DFT results

InGaZnO₄ (amorphous, low density, 5.53 g/cm³), O atom (bonded to 1 In, 1 Ga and 2 Zn; 3.74 Å from the defect) at interstitial H (charge +1; as a hydroxyl; nearest metals Ga at 2.4 Å, In at 2.7 Å, Ga at 2.8 Å, Zn at 2.9 Å and Ga at 2.9 Å) / r2SCAN (remark: not checked against measurements; a learned potential made the glass; without the cell's charged background, about 0.2 eV higher per unit of positive charge; with the core hole its sign may differ) / initial-state O 1s binding-energy shift (relative to its element's mean in the defect-free film) 0.45 eV / initial-state O 1s binding-energy shift (relative to the same atom without the defect) 0.18 eV